potassium iron oxide (KFeO3) (Pm-3m), 120° spin spiral by HSE06 -> magnetic moment per atom 0.00 μB per atom
beta-FeBiO3 (Pnma) by HSE06 (remark: not the ground state) -> magnetic moment per atom 1.00 μB per atom; vs experiment: FeBiO3 (perovskite): saturation moment per atom 0.01 μB (in a saturating field, 5 K, weak ferromagnetism of canted antiferromagnet, epitaxial film, SQUID magnetometry)
indium selenide (In2Se) (C2/m), (100) biaxial strain, ε = +1.2% by PBEsol -> atomic volume 26.5 A^3/atom
V2NbIr3 (P4/mmm) by HSEsol -> density of states within about 0.2 eV of the Fermi energy 0.793 states/eV per atom, Voigt–Reuss–Hill shear modulus 132.7 GPa, isotropic Young's modulus in the Voigt–Reuss–Hill (VRH) scheme 349.4 GPa, elastic stiffness c11 510.2 GPa, elastic stiffness c12 189.8 GPa, elastic stiffness c13 239.6 GPa
C6FI2N3O6 (C2), under 1 GPa pressure by rev-vdW-DF2 -> computed band gap 1.81 eV
CdSn5O6, sheet by LDA (remark: doubtful) -> ionization potential (IP) 5.08 eV
Ta-Rh-Al compound TaRh2Al (P4/mmm), under uniaxial strain of -2% in the [110] direction by HSE06 -> density of states within about 0.2 eV of the Fermi energy 0.364 states/eV per atom, Fermi velocity averaged over the Fermi surface 7.990 10⁵ m/s, E(ε) − E(0) 5.033 meV/atom, tension-positive uniaxial stress -5.536 GPa
Au6Mn5 (Immm) by PBEsol -> distance from Au to its farthest first-shell neighbor 2.876 Å
ordered Mg0.25Cd0.75Te (Amm2) by r2SCAN -> atomic volume 34.9 A^3/atom
barium rhodium sulfide (BaRh2S6) (P-31m) by PBEsol (remark: without LO-TO splitting) -> ω_max(Γ) 294 cm⁻¹
FePt2Zn (P4/mmm), +2.4% biaxial strain in the (001) plane, other dimensions held by PBEsol -> mean nearest-neighbor separation 2.678 Å, shortest center-to-vertex distance in the Zn coordination polyhedron 2.706 Å, distance from Zn to its farthest first-shell neighbor 2.835 Å
Ti-W-Mn compound TiWMn (I4mm), (110) biaxial strain, ε = +2% by LDA -> density of states within about 0.2 eV of the Fermi energy 0.457 states/eV per atom, Fermi velocity averaged over the Fermi surface 4.979 10⁵ m/s
strontium nickel oxide (SrNi2O3) (Cmmm) by LAK (remark: doubtful: it includes the strain energy of another functional's geometry) -> E_form -1.79 eV atom⁻¹
K3TaSeTe3 (Cmc21), Cm order with 39% unlike pairs by r2SCAN -> computed band gap 1.70 eV
SbNiO3 (Pnma) by r2SCAN (remark: not the ground state; doubtful: the cells may be in different spin or electronic states, so their differences needn't come from the stated change) -> atomic volume 11.0 A^3/atom
CaAt2 (P-3m1), +2% biaxial strain in the (0001) plane by rev-vdW-DF2 -> atomic volume 44.1 A^3/atom